Computed values

α-quartz O₂Si (P3₂21), C_O-Ge_Si complex, charge 0, spin 1, about C1 symmetry, nucleus: O with 2 Si at 1.61 to 1.62 Å, 2.75 Å from the atom with the most spin by r2SCAN on HSE06 geometries (remark: in a test radical the isotropic part was over 25% off the all-electron value) => isotropic ¹⁷O hyperfine coupling a -13.3 MHz, axial ¹⁷O hyperfine coupling b (A∥ = a + 2b) -2.46 MHz
freestanding HfO₂ membrane with (111) faces and 5 cation layers, derived from the polar oIII polymorph (Pca2_1), polar axis c, with 1 × (NH2⁻ added on the positive face and H⁺ added on the negative face) per 45 Å² cell by r2SCAN+rVV10 (remark: not checked against measurements) => surface stress along the cell's 7.11 Å edge (positive if tensile) 5.56 N/m, surface stress perpendicular to the cell's 7.11 Å edge (positive if tensile) 2.68 N/m, magnitude of the shear surface stress along the cell's 7.11 Å edge 0.03 N/m